Simulation summary

Within PET-OMat-S (machine-learned potential), HfTaNb2N4 (space group P-6m2) (P-6m2 order with 40% unlike pairs) is found to have a volume of 11 Å³/atom.
trigonal Ga₂NP (space group P3m1, No. 156) (-1% biaxial strain in the (0001) plane) was studied in DFT (PBEsol), where its strain normal to the (0001) plane equals 0.463 %.
Within PBE+D3(BJ), hexagonal TaBiSe₄ (space group P6̄m2, No. 187) is found to have a lattice constant a of 3.556 Å, a lattice constant c of 13.20 Å, a density of 8.107 g/cm³, a mean distance to the nearest neighbour of 2.751 Å, a shortest distance from Bi to its first shell of neighbours of 2.875 Å and a longest distance from Bi to its first shell of neighbours of 2.875 Å.
rhombohedral ZrHf₄C₅ (space group R3̄m, No. 166) was studied in PET-OMat-S (machine-learned potential), where its volume equals 13 Å³/atom.